DFT results

low-cristobalite SiO2(101) (single-silanol coverage: 4.9 nm⁻²), band of the O-H stretch of OH bonded to Zr (the 2nd highest in wavenumber of 3 such; one mode per cell) at the reacting site before the step Zr-O-H* + HfCl4 → Zr-O-HfCl3* + HCl (earlier: ZrCl4 binds at O-H and loses Cl as HCl, then H2O replaces the grafted group's Cl with OH, releasing HCl (three times)), simulation cell of 1.6 nm²
functional: rev-vdW-DF2
remark: such values missed their lab check in r2SCAN+rVV10
harmonic wavenumber: 3717 cm-1

clean (0001) surface of ruthenium, band of the Al-C stretch of CH3 bonded to Al (one mode per cell) at the reacting site after the step AlMe2(OiPr) → AlMe(OiPr)* + Me*, simulation cell of 1.0 nm²
functional: r2SCAN+rVV10
remark: such values missed their lab check in r2SCAN+rVV10; the product may have lower forms
harmonic wavenumber: 648 cm-1
harmonic wavenumber with D in place of H: 608 cm-1

Si(001)-2×1 with adsorbed H on all spectator sites, band of the Si-Ge stretch of GeH3 bonded to Si (mixed with the motion of the slab's own bonds; one mode per cell) at the reacting site after the step Ge2H6(g) → GeH3* + GeH3* (at the two atoms of one dimer (bare Si and bare Ge)), simulation cell of 2.4 nm²
functional: rev-vdW-DF2
remark: the product may have lower forms; less sure, as it couples to atoms that were held
harmonic wavenumber: 400 cm-1

β-Si3N4(0001) with NH2 and NH coverages of 6.0 and 6.0 nm⁻², band of the bend of NH bonded to two Si (mixed with the rock of NH2 bonded to Si; the lower in wavenumber of 2 such; one mode per cell) at the reacting site before the step N-MoF5* + N2H4 → N-MoF4(NHNH2)* + HF (earlier: MoF6 binds at N-H and loses F as HF; one surface proton had also moved), simulation cell of 1.5 nm²
functional: r2SCAN+rVV10
remark: such values missed their lab check in r2SCAN+rVV10
harmonic wavenumber: 807 cm-1

4H-silicon carbide, silicon-site magnesium neighboring oxygen in an interstitial position, 4H polytype, charge -1, Cs symmetry, local vibrational mode: the highest of 2, mainly a stretch of C-O
functional: RPBE at r2SCAN's lattice
harmonic wavenumber: 1255 cm-1

hydroxylated α-Al2O3(0001), with 15.3 bridging OH per nm², band of the symmetric Si-C stretch of CH3 bonded to Si (one mode per cell) at the reacting site after the step O-H* + O-SiMe2(NMe2)* → (O)2SiMe2* + HNMe2 (earlier: SiMe2(NMe2)2 binds at O-H and loses NMe2 as HNMe2), 1.4 nm² cell
functional: GGA-PBEsol
remark: such values missed their lab check in r2SCAN+rVV10; the product may have lower forms
harmonic wavenumber: 691 cm-1

bare monoclinic HfO2(-111), band of the Hf-O stretch of O bonded to Hf and Mo (mixed with the Mo-O stretch of O bonded to three Hf and Mo; Hf-O stretch of O bonded to two Hf and Mo; one mode per cell) at the reacting site after the step MoO2Cl2 → MoO2Cl* + Cl*, 1.3 nm² cell
functional: GGA-PBEsol
remark: such values missed their lab check in r2SCAN+rVV10; the product may have lower forms
harmonic wavenumber: 476 cm-1